DFT results

We ran RPBE//rev-vdW-DF2 on adsorbed NHN on Rh(100) (remark: the same calculation in rev-vdW-DF2 missed its lab check) and found that its formation energy ΔEf with respect to gaseous NH3 and H2 is 1.62 eV. When a defect pair of boron substituting for carbon and gallium substituting for silicon (BC–GaSi) in 4H-SiC (in its lowest form at each charge) is calculated with DD-r2SCAN (remark: not checked against measurements), the lowest principal value of the defect elastic dipole, q = -1, Fermi energy at the valence-band maximum (expansion positive) is 6.5 eV, the median eigenvalue of Pij for q = -1 and EF = Ev (positive = lattice expansion) is 14.3 eV and the maximum eigenvalue of the elastic dipole tensor Pij for q = -1 and EF = E_VBM (positive = expansive) is 18.9 eV. We ran HSE06 on r2SCAN geometries on a Ga atom (bonded to 4 O; 3.36 Å from the defect) at an O vacancy holding two H (charge +2; as one H on metal and a hydroxyl; the missing O was bonded to 2 Ga and 1 Zn; nearest metals Ga at 1.8 Å, Ga at 1.9 Å, Zn at 2.6 Å, Zn at 3.2 Å and Ga at 3.4 Å) in In-Ga-Zn oxide (amorphous, 1:3:6 metal atomic ratio) (remark: such values missed their lab check; a learned potential made the glass) and found that its ⁷¹Ga NMR quadrupolar coupling parameter C_Q is 11.4 MHz. We ran DFT-r2SCAN on a defect pair of gallium substituting for aluminum and germanium substituting for aluminum (GaAl–GeAl) in alpha-Al2O3 (charge -1, atom: Ga with 6 O at 1.95 to 2.00 Å, part of the defect) and found that its net Bader charge on Ga in the ground state is 1.99 e. We ran r2SCAN+rVV10 on one Br atom on free-standing monolayer h-BN with a six-atom hole (one ring) whose 6 rim atoms each carry one H (where it lands) and found that its max. harmonic vib. freq. of the guest (frozen host) is 100 cm-1. We ran DFT-HSE06 on Li_i near the a-HfO2/a-In3GaZn2O8 interface (0.3 Å into the amorphous In3GaZn2O8 from interface 2, bonded to 4 O + 1 Zn at charge +1, Fermi level at the VBM of amorphous In3GaZn2O8, against bcc Li) (remark: one site in one model; a hybrid's energy for a metal is a doubtful reference; not checked against measurements) and found that its ΔHf (q = +1) is -4.26 eV. We ran DFT-r2SCAN on a defect pair of scandium substituting for hafnium and tantalum substituting for hafnium (ScHf–TaHf) in o-HfO2 (Pca21) (in its lowest form at each charge) (remark: not checked against measurements) and found that its relaxation volume of the defect with charge -1, electron chemical potential at the VBM is -0.1 Å^3 and its relaxation volume at charge -1, Fermi level at the bottom of the conduction band is -1.9 Å^3. When the gas-phase reaction of Pt(CH3)2(CO)2 with Si2H6 giving the oxidative-addition product Pt(SiH3)2(CH3)2(CO)2 is calculated with transition-state theory with Eckart tunneling on PBE0-D3(BJ)//ωB97X-D3(BJ) (remark: the same calculation in ωB97M-V missed its lab check on rates; may be far slower at low pressure), the log10 of the high-pressure-limit rate constant (cm³ molecule⁻¹ s⁻¹) at 100 °C is -26.9, the log10 of the high-pressure-limit rate constant (cm³ molecule⁻¹ s⁻¹) at 200 °C is -24.4, the log10 of the high-pressure-limit rate constant (cm³ molecule⁻¹ s⁻¹) at 300 °C is -22.8 and the log10 of the high-pressure-limit rate constant (cm³ molecule⁻¹ s⁻¹) at 400 °C is -21.6. When interstitial F in Ti5Si3 (P63/mcm) (under 1 bar of F2, if no compound forms) is calculated with DFT-r2SCAN (remark: not checked against measurements; beyond the dilute limit, so only a formal value), the log10 of the equilibrium concentration of dissolved F in atoms per host atom at 100 °C is 52.3, the log10 of the equilibrium concentration of dissolved F in atoms per host atom at 400 °C is 26.9 and the log10 of the equilibrium concentration of dissolved F in atoms per host atom at 800 °C is 15.1. When an O atom (bonded to 1 In, 2 Ga and 1 Zn; 3.36 Å from the defect) at an O vacancy holding one H (charge -1; as H on metal; the missing O was bonded to 1 In, 1 Ga and 1 Zn; nearest metals In at 1.8 Å, Zn at 2.1 Å, Ga at 2.3 Å, In at 3.2 Å and In at 3.3 Å) in amorphous In-Ga-Zn oxide (In:Ga:Zn = 2:3:1) is calculated with DFT-r2SCAN (remark: not checked against measurements; a learned potential made the glass; it may ionize in a larger cell; metals trap two of the electrons, and in HSE06 such forms are almost never as stable as charge +1; includes a lasting rearrangement of the glass; without the cell's charged background, about 0.2 eV higher per unit of positive charge; with the core hole its sign may differ), the initial-state O 1s core-level binding energy shift relative to the O average in the defect-free film is 0.15 eV and the O 1s BE shift (initial state only, same atom, defective minus pristine) is -0.19 eV. When SrZrO3 (perovskite, 8 f.u.) with 1 La-for-Sr and 1 Li-for-Sr substitutions (lowest arrangement found, stress-free, space group Pm, pseudocubic axes a ≤ b ≤ c, single domain at 0 K and fixed strain) is calculated with DFT-PBEsol (remark: the same calculation in r2SCAN+rVV10 missed its lab check; the cell is polar, so this may be a frozen ferroelectric's response), the mean static relative permittivity is 36.0, the εs along a is 42.1, the static permittivity εb is 33.9 and the static dielectric tensor component εcc is 31.9. When the reaction Si3H8* → SiH3SiH2* + SiH3* on Si-terminated tetragonal MoSi2(112) precovered with 5.6 I per nm² (1.24 nm² cell) is calculated with RPBE//rev-vdW-DF2 (remark: not checked against measurements; the surface itself rearranges; the layer rearranges into a higher form than its reference, and a lower one may exist; the search may have missed a lower arrangement of the layer), the ΔEr (each adsorbed species calculated separately) is 1.33 eV. When Si substituting for W at the coincidence interface of tetragonal WSi2(110) with Si-terminated 3C-SiC(111) (substituting for W 2.8 Å from the interface plane, one antisite atom per 0.71 nm², matched at 4:9 surface cells, rotated by 0.2°, SiC strained by -1.7% and -2.5%) is calculated with DFT-r2SCAN (remark: not checked against measurements; an idealized interface, with no sites tried inside the SiC), the E_seg relative to a substitutional site in bulk WSi2 (negative if bound) is -1.94 eV. We ran DFT-HSE06 on a defect pair of lanthanum substituting for zirconium and a hydrogen interstitial (La_Zr–H_i) in zircon (ZrSiO4) (charge -1, spin 1/2, about C1 symmetry, nucleus: O with 1 Si at 1.61 Å and 2 Zr at 2.18 to 2.21 Å, 2.21 Å from the atom with the most spin) (remark: this charge is never the stable one) and found that its isotropic hyperfine parameter a for ¹⁷O is 5.69 MHz, its ¹⁷O anisotropic HFCC A_aniso (A∥ = A_iso + 2A_aniso) is -2.32 MHz, its ¹⁷O CQ is -2.73 MHz, its asymmetry parameter η is 0.88, its net spin within the atom's Voronoi cell is 0.048 electrons and its net s-electron spin within the atom's projector augmented-wave sphere is -0.001 electrons. When an ordered monolayer of the amine C12H27N (R-NH2 → RNH2*, R = dodecyl) on clean Au(111) (5.49 molecules per nm², 2 per cell) is calculated with rev-vdW-DF2 (remark: not checked against measurements; without the herringbone reconstruction), the substrate work function before coating is 5.47 eV. We ran r2SCAN+rVV10 on WF6 on the clean W-terminated WC(0001) surface (coverage 1.14 per nm², intact) (remark: at best metastable, as a reacted form is lower in r2SCAN+rVV10) and found that its slab deformation energy is 0.25 eV, its ΔE_def of the adsorbate is 2.84 eV, its interaction term of the adsorption energy, with adsorbate and surface in their deformed geometries is -4.92 eV and its non-local van der Waals contribution to the adsorption energy is -0.53 eV. We ran HSE06 on r2SCAN geometries on an O atom (bonded to 3 Ga; 2.92 Å from the defect) at an O vacancy holding one H (charge -1; as H on metal; the missing O was bonded to 1 In and 2 Ga; nearest metals Ga at 1.7 Å, In at 2.0 Å, Ga at 3.0 Å, Ga at 3.5 Å and Ga at 3.5 Å) in amorphous In-Ga-O with In:Ga = 1:1 (remark: such values missed their lab check; a learned potential made the glass; it may ionize in a larger cell; metals trap two of the electrons, and in HSE06 such forms are almost never as stable as charge +1; includes a lasting rearrangement of the glass) and found that its NQCC C_Q for ¹⁷O is 4.14 MHz. When a ruthenium interstitial (Ru_i) in tellurobismuthite (Bi2Te3) is calculated with r2SCAN+rVV10 (remark: the spin is unsure; a lower state may be missing), the μ_Ru in the PAW sphere at defect charge state q = +1 is 0.53 μ_B and the μ_Ru in the PAW sphere at defect charge state q = 0 is 1.02 μ_B. We ran r2SCAN+rVV10 on rev-vdW-DF2 geometries on an ordered monolayer of the alkyne C8H6 (R-C≡CH → RCC* + ½ H2, R = phenyl) on clean Cu(100) (5.26 molecules per nm², 2 per cell) (remark: this kind of calculation missed its lab check; such changes were mostly too negative) and found that its work function shift relative to the uncoated surface is -1.71 eV. When an O atom (bonded to 2 Ga and 1 Zn; 2.86 Å from the defect) at interstitial H (charge -1; as H on metal; nearest metals Zn at 1.7 Å, Zn at 1.8 Å, Zn at 2.9 Å, Zn at 3.0 Å and Ga at 3.1 Å) in amorphous Ga-Zn-O with Ga:Zn = 1:5 is calculated with DFT-r2SCAN (remark: such values missed their lab check; a learned potential made the glass; usually not the lowest form at this charge), the NQCC C_Q for ¹⁷O is 5.47 MHz and the electric field gradient asymmetry parameter is 0.48. We ran ωB97M-V/SMD//B3LYP-D4 on the second transition state in the aqueous cleavage of the Si-Si bond of Si(OH)3-SiH2CH3 (a cluster model of carbon-doped silicon) by water (3 further explicit waters, in pure water, associative path; at this point: Si-Si breaks and 4 H transfers) and found that its Si–Si(leaving group) Wiberg bond index is 0.22, its intrinsic atomic orbital partial charge on the central silicon atom is 1.86 e and its IAO partial charge of the leaving silicon atom is 0.00 e. We ran HSE06 on r2SCAN geometries on an O atom (bonded to 1 In, 1 Ga and 2 Zn; 2.91 Å from the defect) at an O vacancy with one H 2.7 Å away (charge -1; as H on metal; the missing O was bonded to 1 In and 3 Zn; the metals nearest to the vacant site are In at 1.4 Å, Zn at 2.2 Å, Zn at 2.4 Å, Zn at 3.0 Å and In at 3.2 Å) in amorphous InGaZnO4 (remark: such values missed their lab check; a learned potential made the glass; metals trap two of the electrons, and in HSE06 such forms are almost never as stable as charge +1; includes a lasting rearrangement of the glass) and found that its NQCC C_Q for ¹⁷O is 3.31 MHz. When a defect pair of indium substituting for gallium and sulfur substituting for oxygen (InGa–SO) in β-Ga2O3 (charge +1, spin 1/2, on the O site with 3 Ga at a mean 1.91 Å and the Ga site with 6 O at a mean 2.00 Å, about C1 symmetry, nucleus: O with 3 Ga at 1.89 to 2.09 Å, 2.39 Å from the atom with the most spin) is calculated with r2SCAN on HSE06 geometries (remark: this charge is never the stable one; the sign means little, as η is near 1), the ¹⁷O CQ is 4.15 MHz. When O/Mg(0001) (single adatom) is calculated with transition-state theory on PBEsol with r2SCAN+rVV10's prefactor (remark: the same calculation in r2SCAN+rVV10 missed its lab check on barriers), the adatom hop rate per path along the easy diffusion direction at 25 °C is 0.66 s⁻¹, the adatom hop rate per path along the easy diffusion direction at 100 °C is 320 s⁻¹, the adatom hop rate per path along the easy diffusion direction at 250 °C is 360000 s⁻¹ and the adatom hop rate per path along the easy diffusion direction at 400 °C is 1.8e+07 s⁻¹.